DFT results

We ran vdW-DF2 on Sr$_{3}$LaAg$_{2}$Zn$_{2}$ in No. 8 and found that its density of electronic states g(E) within roughly 0.4 eV on either side of the Fermi level is 0.846 states/eV per atom. When Ge$_{5}$Sb$_{3}$ in No. 221 is calculated with HSE06 hybrid DFT (remark: doubtful), the density of electronic states g(E) within roughly 0.4 eV on either side of the Fermi level is 0.479 states/eV per atom. We ran DFT (PBEsol) on ScZn$_{2}$ in No. 194 and found that its density of electronic states g(E) within roughly 0.4 eV on either side of the Fermi level is 0.851 states/eV per atom. We ran HSE06 hybrid DFT on a neutral missing selenium atom in Sc$_{4}$Sb$_{3}$Se in No. 25 (calculated in a cell of 32 atoms) and found that its density of electronic states g(E) within roughly 0.4 eV on either side of the Fermi level is 0.341 states/eV per atom. We ran vdW-DF2 on ordered In$_{1.5}$Al$_{2.5}$N$_{3}$P in No. 156 and found that its density of electronic states g(E) within roughly 0.4 eV on either side of the Fermi level is 0.060 states/eV per atom. We ran HISS on NbPdSi in Pnma and found that its density of electronic states g(E) within roughly 0.4 eV on either side of the Fermi level is 0.403 states/eV per atom. When a neutral interstitial carbon atom in Sr$_{2}$MgIn$_{7}$ in No. 115 (calculated in a cell of 30 atoms) is calculated with vdW-DF, the density of electronic states g(E) within roughly 0.4 eV on either side of the Fermi level is 0.341 states/eV per atom. We ran r2SCAN meta-GGA on a tungsten substitutional on tantalum in Ta$_{2}$RuCo$_{5}$ in No. 65 (1 in every 8 substituted) and found that its density of electronic states g(E) within roughly 0.4 eV on either side of the Fermi level is 0.886 states/eV per atom. When Co substituting for V (12-fold site) in V5Se4 in I4/m (1 in 15) is calculated with DFT (PBEsol), the density of electronic states g(E) within roughly 0.4 eV on either side of the Fermi level is 0.819 states/eV per atom. When Hf substituting for Ta in TaNbV2N4 in P-6m2 (1 in 4) is calculated with SCAN+rVV10, the density of electronic states g(E) within roughly 0.4 eV on either side of the Fermi level is 0.318 states/eV per atom. When a neutral cesium interstitial in Cs$_{2}$PdCuCl$_{6}$ in No. 139 (calculated in a cell of 30 atoms) is calculated with DFT-LDA, the density of electronic states g(E) within roughly 0.4 eV on either side of the Fermi level is 0.236 states/eV per atom. When a nickel substitutional on iron in FePd$_{3}$ in No. 139 (1 in every 8 substituted) is calculated with DFT (PBEsol), the density of electronic states g(E) within roughly 0.4 eV on either side of the Fermi level is 0.984 states/eV per atom, the electron spin polarization in an energy window around E$_{F}$ is -32.24 %, the total spin moment m$_{s}$ of the cell is 29.77 μB and the maximum atom-resolved spin moment is 3.291 μB. When a silicon substitutional on germanium in BaAl$_{2}$Ge$_{2}$ in No. 139 (1 in every 10 substituted) is calculated with AM05, the density of electronic states g(E) within roughly 0.4 eV on either side of the Fermi level is 0.242 states/eV per atom. When Ir$_{5}$RhCo$_{10}$ in No. 21 is calculated with r2SCAN meta-GGA, the density of electronic states g(E) within roughly 0.4 eV on either side of the Fermi level is 0.944 states/eV per atom, the electron spin polarization in an energy window around E$_{F}$ is -44.14 %, the maximum atom-resolved spin moment is 2.119 μB and the energy relative to the composition-weighted average of Rh$_{3}$Co$_{5}$ and Ir$_{3}$Co$_{5}$ in their I$\bar{4}$m2 forms is -2.275 meV/atom. We ran rVV10 on WReS$_{4}$ in No. 59 and found that its density of electronic states g(E) within roughly 0.4 eV on either side of the Fermi level is 0.427 states/eV per atom, its Voigt–Reuss–Hill shear modulus is 31.47 GPa, its Young's modulus E in the Hill approximation is 78.63 GPa and its Poisson's ratio ν$_{H}$ in the Hill approximation is 0.249. When a neutral interstitial boron atom in CaCu$_{6}$As$_{2}$ in No. 123 (calculated in a cell of 36 atoms) is calculated with BEEF-vdW, the density of electronic states g(E) within roughly 0.4 eV on either side of the Fermi level is 0.304 states/eV per atom. We ran r2SCAN meta-GGA on a tantalum substitutional on titanium in ordered Hf$_{0.6}$Ti$_{0.4}$C in No. 12 (1 in every 6 substituted) and found that its density of electronic states g(E) within roughly 0.4 eV on either side of the Fermi level is 0.144 states/eV per atom. We ran HSE06 hybrid DFT on a tungsten substitutional on niobium in Nb$_{3}$Rh in No. 223 (x_W = 16.7%) and found that its density of electronic states g(E) within roughly 0.4 eV on either side of the Fermi level is 0.637 states/eV per atom. We ran r2SCAN meta-GGA on a neutral missing aluminum atom (next to 4 Co and 4 Ir) in IrCo$_{4}$Al$_{5}$ in No. 65 (calculated in a cell of 40 atoms) and found that its density of electronic states g(E) within roughly 0.4 eV on either side of the Fermi level is 0.319 states/eV per atom. When a tin substitutional on niobium (next to 1 C and 5 N) in Ti$_{5}$Nb$_{3}$C$_{2}$N$_{6}$ in No. 6 (1 in every 6 substituted) is calculated with DFT (PBEsol), the density of electronic states g(E) within roughly 0.4 eV on either side of the Fermi level is 0.417 states/eV per atom. We ran r2SCAN meta-GGA on Ti$_{3}$Ta$_{2}$Al$_{2}$C$_{3}$ in No. 160 and found that its density of electronic states g(E) within roughly 0.4 eV on either side of the Fermi level is 0.325 states/eV per atom. When a neutral missing niobium atom (next to 4 Nb and 4 W) in Nb$_{5}$W in No. 65 (calculated in a cell of 24 atoms) is calculated with r2SCAN meta-GGA, the density of electronic states g(E) within roughly 0.4 eV on either side of the Fermi level is 1.133 states/eV per atom. When a selenium substitutional on tellurium in Sc$_{3}$PTe in No. 11 (1 in every 6 substituted) is calculated with mBEEF, the density of electronic states g(E) within roughly 0.4 eV on either side of the Fermi level is 0.721 states/eV per atom. When Pd$_{5}$CuAs in No. 123 is calculated with BEEF-vdW, the density of electronic states g(E) within roughly 0.4 eV on either side of the Fermi level is 0.598 states/eV per atom.